Relaxed structures from a DFT study of O on Se's site in Ge4Se3S (P-1)

They can include metastable forms and reference structures, such as a clean host or a free molecule. Learned potentials proposed many of the starting structures, and made any amorphous part.

A periodic cell (Ge32OS8Se23), relaxed in DD-RSH-CAM with forces of up to 0.10 eV/Å left:
64
Lattice="-11.7588 0.0165 -0.0215 3.5389 -2.9523 -10.8487 -3.7098 -11.5476 0.0072" pbc="T T T"
Ge -7.027 -7.68 -9.57
Ge -1.114 -7.636 -9.582
Ge -5.866 -13.432 -9.528
Ge -3.457 -10.541 -9.511
Ge -4.527 -4.793 -9.458
Ge 1.413 -4.757 -9.463
Ge -11.682 -12.991 -9.365
Ge -9.712 -10.661 -9.313
Se -7.061 -5.125 -9.26
Se -8.364 -13.809 -9.204
Se -2.425 -13.747 -9.226
Se -5.961 -10.899 -9.239
Se -9.548 -8.067 -9.232
Se -3.622 -8.007 -9.237
Se -1.139 -5.119 -9.25
O -11.547 -11.108 -8.725
S -2.849 -10.942 -7.182
Se -0.656 -8.085 -7.102
Se -6.579 -7.975 -7.056
S -9.965 -5.118 -7.107
S -4.071 -5.139 -7.087
S -8.87 -10.931 -7.026
Se -7.601 -2.222 -6.963
Se -1.715 -2.219 -7.034
Ge -12.182 -10.645 -6.923
Ge -2.894 -13.326 -6.75
Ge -6.493 -10.51 -6.75
Ge -9.933 -7.539 -6.754
Ge -7.582 -4.786 -6.772
Ge -1.68 -4.767 -6.757
Ge -8.786 -13.336 -6.684
Ge -4.04 -7.546 -6.734
Ge -7.938 -6.936 -4.166
Ge -8.983 -1.149 -4.164
Ge -10.238 -9.728 -4.139
Ge -4.335 -9.73 -4.128
Ge -2.042 -6.947 -4.128
Ge 0.431 -3.954 -4.125
Ge -5.443 -3.943 -4.149
Ge -3.098 -1.165 -4.147
Se -11.286 -6.492 -3.85
Se -5.409 -6.496 -3.896
Se -10.168 -12.27 -3.822
Se -4.278 -12.276 -3.837
S -7.857 -9.336 -3.797
S -1.966 -9.344 -3.785
S -8.949 -3.558 -3.793
S -3.059 -3.574 -3.789
Se -8.36 -6.45 -1.653
Se -11.862 -3.57 -1.651
Se -9.422 -0.668 -1.658
Se -10.76 -9.36 -1.643
Se -4.883 -9.34 -1.639
Se -2.512 -6.455 -1.622
Se -5.97 -3.597 -1.647
Se -3.537 -0.673 -1.645
Ge -13.291 -9.677 -1.427
Ge -7.405 -9.685 -1.42
Ge -5.019 -6.806 -1.4
Ge -8.5 -3.913 -1.421
Ge -2.628 -3.91 -1.41
Ge -10.856 -6.833 -1.343
Ge -6.036 -1.062 -1.322
Ge -0.165 -1.054 -1.331

A periodic cell (Ge32OS8Se23, charge -1, net moment 1 μB), relaxed in DD-RSH-CAM with forces of up to 0.18 eV/Å left:
64
Lattice="-11.7588 0.0165 -0.0215 3.5389 -2.9523 -10.8487 -3.7098 -11.5476 0.0072" pbc="T T T"
Ge -7.04 -7.672 -9.577
Ge -5.806 -13.487 -9.516
Ge -9.204 -10.724 -9.477
Ge -1.105 -7.669 -9.518
Ge -4.539 -4.809 -9.47
Ge 1.341 -4.653 -9.482
Ge -11.621 -12.403 -9.362
Ge -3.396 -10.614 -9.353
Se -5.943 -10.943 -9.252
Se -9.523 -8.144 -9.272
Se -7.069 -5.128 -9.27
Se -1.191 -5.134 -9.256
Se -8.34 -13.822 -9.225
Se -2.495 -13.707 -9.218
Se -3.61 -8.044 -9.231
O -0.575 -10.949 -8.589
S -8.813 -10.966 -7.129
Se -6.565 -8.006 -7.067
S -4.107 -5.162 -7.09
S -9.982 -5.123 -7.138
Se -7.581 -2.14 -7.054
S -3.156 -10.913 -6.968
Se -0.694 -7.983 -7.03
Se -1.787 -2.248 -7.008
Ge -2.981 -13.342 -6.763
Ge -0.712 -10.603 -6.806
Ge -6.44 -10.548 -6.757
Ge -9.939 -7.55 -6.795
Ge -4.049 -7.57 -6.753
Ge -1.72 -4.799 -6.768
Ge -7.61 -4.696 -6.805
Ge -8.793 -13.36 -6.715
Ge -10.218 -9.716 -4.164
Ge -7.922 -6.935 -4.183
Ge -11.315 -3.958 -4.17
Ge -5.439 -3.935 -4.159
Ge -8.961 -1.172 -4.249
Ge -3.091 -1.17 -4.154
Ge -4.344 -9.745 -4.149
Ge -2.033 -6.947 -4.14
Se -10.157 -12.26 -3.856
Se -5.399 -6.486 -3.889
Se -4.282 -12.287 -3.822
S -7.842 -9.335 -3.799
S -1.967 -9.35 -3.799
Se -11.278 -6.499 -3.831
S -8.934 -3.582 -3.824
S -3.06 -3.575 -3.775
Se -10.74 -9.37 -1.668
Se -8.343 -6.458 -1.669
Se -11.843 -3.573 -1.663
Se -5.97 -3.588 -1.659
Se -9.414 -0.686 -1.707
Se -3.548 -0.671 -1.65
Se -4.873 -9.338 -1.642
Se -2.495 -6.467 -1.629
Ge -13.265 -9.707 -1.453
Ge -7.388 -9.684 -1.408
Ge -5.008 -6.806 -1.39
Ge -8.492 -3.925 -1.444
Ge -2.604 -3.925 -1.389
Ge -10.839 -6.851 -1.304
Ge -6.052 -1.052 -1.346
Ge -0.153 -1.055 -1.317

A periodic cell (Ge32OS8Se23, charge -2), relaxed in DD-RSH-CAM with forces of up to 0.19 eV/Å left:
64
Lattice="-11.7588 0.0165 -0.0215 3.5389 -2.9523 -10.8487 -3.7098 -11.5476 0.0072" pbc="T T T"
Ge -5.761 -13.445 -9.484
Ge -11.449 -12.126 -9.534
Ge -7.054 -7.713 -9.533
Ge -1.062 -7.644 -9.506
Ge -4.566 -4.8 -9.455
Ge 1.273 -4.663 -9.481
Ge -9.155 -10.757 -9.377
Ge -2.961 -10.757 -9.328
Se -7.095 -5.154 -9.27
Se -1.245 -5.122 -9.254
Se -8.343 -13.817 -9.218
Se -2.583 -13.75 -9.21
Se -5.773 -10.948 -9.247
Se -3.503 -8.156 -9.231
Se -9.524 -8.147 -9.217
O -0.85 -10.772 -8.85
Se -7.626 -1.999 -7.227
S -8.692 -10.971 -7.069
Se -6.51 -8.066 -7.058
S -4.126 -5.197 -7.092
S -10.005 -5.087 -7.137
Ge -0.593 -10.583 -7.005
Se -0.672 -7.947 -7.016
Se -1.824 -2.254 -6.969
S -3.023 -10.995 -6.929
Ge -7.653 -4.568 -6.855
Ge -6.303 -10.626 -6.805
Ge -4.007 -7.618 -6.79
Ge -9.93 -7.508 -6.773
Ge -1.75 -4.797 -6.758
Ge 0.75 -1.866 -6.758
Ge -8.835 -13.346 -6.733
Ge -4.386 -9.748 -4.186
Ge -7.941 -6.936 -4.169
Ge -5.468 -3.946 -4.157
Ge -9.015 -1.154 -4.208
Ge -3.12 -1.182 -4.177
Ge -10.239 -9.706 -4.137
Ge -2.026 -6.95 -4.141
Ge 0.407 -3.991 -4.127
Se -5.41 -6.498 -3.87
Se -10.201 -12.262 -3.833
Se -4.321 -12.289 -3.825
S -1.991 -9.357 -3.825
S -7.868 -9.333 -3.776
Se -11.289 -6.501 -3.76
S -8.966 -3.552 -3.811
S -3.087 -3.588 -3.771
Se -4.884 -9.364 -1.66
Se -8.357 -6.456 -1.663
Se -5.995 -3.597 -1.653
Se -9.47 -0.669 -1.686
Se -3.575 -0.683 -1.658
Se -10.771 -9.382 -1.641
Se -2.509 -6.488 -1.614
Se -11.885 -3.568 -1.647
Ge -13.311 -9.683 -1.473
Ge -7.405 -9.694 -1.383
Ge -5.025 -6.834 -1.376
Ge -8.514 -3.939 -1.428
Ge -2.639 -3.939 -1.383
Ge -6.073 -1.06 -1.322
Ge -0.212 -1.042 -1.307
Ge -10.851 -6.889 -1.162

A periodic cell (Ge32OS8Se23, charge +2), relaxed in DD-RSH-CAM with forces of up to 0.18 eV/Å left:
64
Lattice="-11.7588 0.0165 -0.0215 3.5389 -2.9523 -10.8487 -3.7098 -11.5476 0.0072" pbc="T T T"
Ge -1.297 -7.578 -9.931
Ge -11.663 -13.889 -9.678
Ge -5.853 -13.415 -9.563
Ge -6.963 -7.654 -9.608
Ge -3.42 -10.563 -9.48
Ge 1.331 -4.945 -9.482
Ge -4.558 -4.686 -9.474
Se -2.394 -13.962 -9.279
Se -9.43 -8.075 -9.258
Se -3.671 -8.039 -9.256
Se -1.209 -5.158 -9.269
Se -8.34 -13.719 -9.188
Se -5.922 -10.887 -9.226
Se -7.111 -4.992 -9.197
Ge -10.054 -10.501 -8.979
O 0.065 -9.946 -8.021
Se -0.449 -8.262 -7.403
S -2.951 -11.049 -7.092
Se -6.556 -7.899 -7.083
S -9.997 -5.159 -7.09
S -4.112 -5.081 -7.093
Se -1.689 -2.262 -7.058
Se -7.63 -2 -7.144
S -8.82 -10.878 -6.932
Ge -1.73 -4.78 -6.768
Ge 0.842 -1.91 -6.763
Ge -8.807 -13.282 -6.674
Ge -6.436 -10.464 -6.728
Ge -9.748 -7.531 -6.718
Ge -4.046 -7.469 -6.741
Ge -7.654 -4.611 -6.674
Ge -12.491 -10.658 -6.32
Ge -7.891 -6.965 -4.153
Ge -5.402 -3.978 -4.171
Ge -3.113 -1.181 -4.16
Ge -10.203 -9.749 -4.119
Ge -4.367 -9.734 -4.124
Ge -2.051 -6.941 -4.077
Ge 0.426 -3.988 -4.148
Ge -8.981 -1.215 -4.093
Se -11.274 -6.519 -3.891
Se -5.355 -6.532 -3.925
Se -10.174 -12.311 -3.825
Se -4.305 -12.285 -3.841
S -7.82 -9.358 -3.795
S -1.971 -9.356 -3.809
S -8.933 -3.61 -3.83
S -3.035 -3.602 -3.833
Se -8.311 -6.482 -1.666
Se -11.858 -3.583 -1.66
Se -3.536 -0.703 -1.666
Se -10.738 -9.381 -1.637
Se -4.849 -9.378 -1.629
Se -2.471 -6.481 -1.593
Se -5.959 -3.61 -1.641
Se -9.426 -0.692 -1.633
Ge -2.616 -3.935 -1.454
Ge -13.273 -9.696 -1.443
Ge -7.377 -9.709 -1.418
Ge -4.977 -6.853 -1.429
Ge -10.812 -6.848 -1.393
Ge -8.488 -3.95 -1.441
Ge -0.172 -1.078 -1.377
Ge -6.027 -1.059 -1.315
